| Compound | Space group | System | Theory | Remark | Result |
|---|---|---|---|---|---|
| Al2O3/Si(001) interface | - | Al atom (bonded to 4 O at 1.75 to 1.79 Å; 3.2 Å from the defect's centre; 1.7 Å into the amorphous Al2O3 from the interface) at a Si dangling bond (backed by two Si and one O) with P in place of the Si (charge -1; spin moment 1 μB; 0.8 Å into the Si from the interface) in a stack | PBEsol ΔSCF on HSE06 geometries | atoms' shifts narrowly missed their lab check; one small model of the interface; the mean of any spin-split line; includes a wider rearrangement of the stack; the frozen core made Al's shifts 12% off in test molecules | core-level Al 2p binding-energy shift (relative to the same atom without the defect) -0.48 eV |
| overlayer of Al2O3 on (001)-oriented In0.5Ga0.5As terminated by arsenic atoms | - | Al atom (bonded to 2 O at 1.78 to 1.82 Å, 1 F at 1.88 Å and 1 As at 2.45 Å; bonded to the added F; 1.1 Å into the amorphous Al2O3 from the interface) at an O vacancy with added F (charge +1; 0.9 Å into the amorphous Al2O3 from the interface) in a stack | HSE06 ΔSCF | atoms' shifts narrowly missed their lab check; one small model of the interface; the alloy is an ordered stand-in; the frozen core made Al's shifts 12% off in test molecules | core-level Al 2p binding-energy shift (relative to the mean line inside the amorphous Al2O3 without the defect) 0.37 eV |
| amorphous Al2O3/amorphous InGa3Zn2O8 heterostructure | - | Al atom (bonded to 4 O at 1.74 to 1.83 Å; 2.7 Å from the defect's centre; 2.7 Å into the amorphous Al2O3 from the interface) at an O vacancy with added 2 H (charge +4; 0.4 Å into the amorphous Al2O3 from the interface) in a stack | PBEsol ΔSCF on HSE06 geometries | atoms' shifts narrowly missed their lab check; one small model of the interface; includes a wider rearrangement of the stack; an unsure alignment; the passivant doesn't stay bonded at the defect; the frozen core made Al's shifts 12% off in test molecules | core-level Al 2p binding-energy shift (relative to the same atom without the defect) 1.50 eV; initial-state part of the Al 2p shift (relative to the same atom without the defect) 1.48 eV; final-state (screening) part of the Al 2p shift (relative to the same atom without the defect) 0.02 eV |
| amorphous HfO2/amorphous Al2O3 heterostructure | - | Al atom (bonded to 4 O at 1.81 to 2.06 Å; 1.7 Å from the defect's centre; at the interface) at an O vacancy (charge -2; 0.5 Å into the amorphous HfO2 from the interface) in a stack | HSE06 ΔSCF | atoms' shifts narrowly missed their lab check; one small model of the interface; includes a wider rearrangement of the stack; the frozen core made Al's shifts 12% off in test molecules | core-level Al 2p binding-energy shift (relative to the mean line inside the amorphous Al2O3 without the defect) -0.75 eV |
| Ti3AlC–monoclinic HfO2–Ti3AlC junction with all three layers (001)-oriented | - | Al atom (bonded to 1 O at 1.90 Å and 5 Ti at 2.76 to 3.14 Å; 2.7 Å from the defect's centre; in the electrode's outer plane) at a Ti vacancy (in the electrode's outer plane) in a stack | PBEsol ΔSCF on r2SCAN geometries | atoms' shifts narrowly missed their lab check; one small model of the interface; atoms move off their sites; the stack's own moments are left out; the frozen core made Al's shifts 12% off in test molecules | core-level Al 2p binding-energy shift (relative to the same atom without the defect) 0.64 eV; initial-state part of the Al 2p shift (relative to the same atom without the defect) 0.53 eV; final-state (screening) part of the Al 2p shift (relative to the same atom without the defect) 0.11 eV |
| amorphous Al2O3/amorphous InGaZnO4 heterostructure | - | Al atom (bonded to 3 O at 1.70 to 1.81 Å and 1 N at 1.86 Å; bonded to the added N; 2.0 Å into the amorphous Al2O3 from the interface) at an O vacancy with added N (charge 0; spin moment 1 μB; 1.4 Å into the amorphous Al2O3 from the interface) in a stack | HSE06 ΔSCF | atoms' shifts narrowly missed their lab check; one small model of the interface; the mean of any spin-split line; the frozen core made Al's shifts 12% off in test molecules | core-level Al 2p binding-energy shift (relative to the same atom without the defect) -0.39 eV |
| TiN(001)–amorphous Al2O3–TiN(001) junction with O added at an areal density of 5.2 nm⁻² | - | Al atom (bonded to 3 O at 1.75 to 1.86 Å and 1 N at 1.83 Å; bonded to the added N; 2.9 Å into the amorphous Al2O3 from the electrode's outer plane) at N on O's site (1.9 Å into the amorphous Al2O3 from the electrode's outer plane) in a stack | PBEsol ΔSCF on r2SCAN geometries | atoms' shifts narrowly missed their lab check; one small model of the interface; the stack has a lower, rebuilt form; the frozen core made Al's shifts 12% off in test molecules | core-level Al 2p binding-energy shift (relative to the same atom without the defect) -0.62 eV; initial-state part of the Al 2p shift (relative to the same atom without the defect) -0.41 eV; final-state (screening) part of the Al 2p shift (relative to the same atom without the defect) -0.21 eV |
| 4H-silicon carbide | P63mc | boron atom occupying a carbon lattice site next to an aluminum atom occupying a silicon lattice site, 4H polytype, charge 0, on the C site with 4 Si at 1.89 Å and the Si site with 4 C at 1.89 to 1.90 Å, atom: Al with 3 C at 1.94 Å and 1 B at 2.30 Å, part of the defect | r2SCAN ΔSCF | such values missed their lab check, which had only other elements | core-level Al 2p binding-energy shift (relative to Al on Si's site at charge -1) 1.03 eV; initial-state part of the Al 2p shift (relative to Al on Si's site at charge -1) 1.26 eV; final-state (screening) part of the Al 2p shift (relative to Al on Si's site at charge -1) -0.23 eV |